First-principles data

MACE-MPA-0 (machine-learned potential) gives KTiPI (space group R3m) a C44 of 13.66 GPa, a Poisson's ratio from the Hill-averaged bulk and shear moduli of 0.290, a vL (polycrystal) of 4.030 km/s, an isotropic aggregate VS of 2.192 km/s and a θD from the mean sound velocity of 241.1 K.
MACE-MPA-0 (machine-learned potential) predicts that YScP2 (space group P4/mmm) has a min. optical phonon freq. at Γ (imag. as negative) of 113.5 1/cm.
GGA-PBEsol gives Mn2SSe (space group P-6m2) (under uniaxial strain of +2% in the [1-100] direction, other dimensions fixed) an average nearest-neighbor distance of 2.498 Å, a minimum first-shell coordination distance d_min of Se of 2.582 Å and a longest Se–X distance (X = first-shell neighbor) of 2.598 Å.
MACE-MPA-0 (machine-learned potential) gives Ba3ZrTi2O9 (space group Pmm2) a mean atomic volume of 14 Å³/atom.
GGA-PBEsol gives Ag3Cu3Sn2 (space group Pm) a minimum first-shell coordination distance d_min of Sn of 2.759 Å and a longest Sn–X distance (X = first-shell neighbor) of 3.022 Å.
GGA-PBEsol predicts that GeSi3C3Sn (space group Cm) (+2% [100] uniaxial strain) (remark: doubtful: the gap is so narrow that the bands may be crossed or inverted) has a calculated band gap of 0.1 eV.
GGA-PBEsol predicts that an isolated sheet of NbCoTe2 (biaxial in-plane strain ε = +2%) has a vacuum work function of 4.5 eV.
TPSS gives Zr2Si3C3Sn2 (space group R3m) an average DOS within approximately ±0.2 eV of the Fermi level of 0.422 states/eV per atom.
GGA-PBE predicts that Cd3ZnS3Se (space group R3m) (remark: without LO-TO splitting) has a highest phonon wavenumber at q = 0 (without LO–TO splitting) of 271 1/cm.
GGA-PBE gives CuAl2B6 (space group R-3m) an average DOS within approximately ±0.2 eV of the Fermi level of 0.163 states/eV per atom.
WC gives Li2PbO2 (space group C2/c) a calculated Eg^dir of 2.414 eV.
GGA-PBE gives Al4P3As (space group Amm2) (under biaxial strain of -1% in the (001) plane) an a of 3.893 Å, a cell length b of 7.786 Å, a unit-cell parameter c of 11.23 Å, a crystal density of 2.691 g/cm^3, an average nearest-neighbor distance of 2.387 Å and a minimum first-shell coordination distance d_min of Al of 2.372 Å.